Simulation summary

Calculations on Cl₆Cu₂HgRb₂ (C2/m, #12) with r2SCAN+rVV10 yield an electron band mass of 0.45 m₀.
Calculations on ordered Sn₀.₅Ge₀.₅Se (Pmn2₁, #31) with r2SCAN+rVV10 yield an electron band mass of 0.34 m₀.
Calculations on LiTl4F5 (I4/m) with r²SCAN yield an electron band mass of 0.42 m₀.
Calculations on Rb2Se2 (P-62m) with r2SCAN+rVV10 yield an electron band mass of 0.42 m₀.
With r2SCAN+U, we obtain for SrTi4O8 (P-1) an electron band mass of 2.40 m₀.
With r2SCAN+U, we obtain for Ba₃MnO₉Pu₂ (P3̄m1, #164) an electron band mass of 31.00 m₀.
With r²SCAN, we obtain for YAlO₃ (yttrium orthoaluminate) (Cmcm, #63) an electron band mass of 0.45 m₀.
With r2SCAN+rVV10, we obtain for C₁₃H₁₃Cl₂CuN₃OS (P1̄, #2) an electron band mass of 50.00 m₀.
Calculations on NaTlGa2Te4 (I422) with r2SCAN+rVV10 yield an electron band mass of 0.24 m₀.
Calculations on Al₂S₆SiSr (C2/c, #15) with r2SCAN+rVV10 yield an electron band mass of 1.10 m₀.
Calculations on BeSe (beryllium selenide) (P3̄m1, #164) with r2SCAN+rVV10 yield an electron band mass of 0.46 m₀.
With r2SCAN+rVV10, we obtain for Ba₂Cl₆Zn (P2₁/c, #14) an electron band mass of 0.77 m₀.